DFT results

Q: What does PBEsol give for CsNpAgS$_3$ [Cmcm] (ε$_{biax}$ = +1.2% in the (001) plane)?
A: The density of states within about 0.4 eV of the Fermi level is 0.997 states/eV per atom, the spin polarisation near the Fermi level is 100 %, the largest spin moment on one atom is 2.982 μB, the energy relative to the unstrained cell is 1.760 meV/atom and the mean in-plane stress, positive in tension is 0.864 GPa.

Q: What does r2SCAN give for A15 Mo$_3$Al [Pm$\bar{3}$n] ([111] axis strained by +2%, remaining dimensions unchanged)?
A: The computed band gap is 0.00 eV.
Experimentally, unstrained Mo3Al (A15, Pm-3n) has a band gap of 0 eV (a metal, no gap).

Q: What does PBEsol give for ordered LiGa$_{0.5}$Al$_{0.5}$Se$_{0.75}$S$_{1.25}$ [P1]?
A: The hole mass (harmonic mean over directions) is 0.636 m_e.

Q: What does r2SCAN give for BaLaCuS3 [Cmcm]?
A: The computed smallest direct gap is 1.774 eV.

Task: estimate the GLLB-SC result for C7H3IN4 [P21] (at 4.5 GPa).
Answer: hole mass (harmonic mean over directions) 0.968 m_e

Task: estimate the MS0 result for Mn5FePt2Ni8 [P-1] (-3% biaxial strain in the (001) plane).
Answer: net magnetic moment 1.57 μB/atom

Q: What does LDA give for Sc$_4$FeCo [P4/mmm] (remark: doubtful: it includes the strain energy of another functional's geometry)?
A: The formation energy is -0.23 eV/atom.

Task: estimate the OFR2 result for WAu$_2$Ni$_2$ [C2/m].
Answer: density of states within about 0.2 eV of the Fermi level 0.413 states/eV per atom